With RPBE+D3, we obtain for Al2GaInO6 [No. 146] a mixing enthalpy with respect to R3c GaAlO3 and R3c InAlO3 of 12.60 meV/atom.